DFT results

| crystal | system | functional | remark | result |
|---|---|---|---|---|
| Se vacancy with added 2 F near the interface of amorphous Al2O3 on monolayer WSe2 | at a depth of 1.6 Å in single-layer WSe₂ from interface 1 | r2SCAN+rVV10 | one site in one model; includes a wider rearrangement of the stack; the same calculation in HSE06 missed its lab check | transition level above valence band of monolayer WSe2 (0/-1) 0.93 eV |
| W at the Hf site near the interface of a-HfO₂ on ML WSe₂ | z = 5.9 Å into a-HfO₂ (z = 0 at interface 1), bonding neighbors: 7 O | r2SCAN+rVV10 | one site in one model; the same calculation in HSE06 missed its lab check | transition level above valence band of monolayer WSe2 (+2/+1) 0.16 eV; transition level above valence band of monolayer WSe2 (+1/0) 0.41 eV |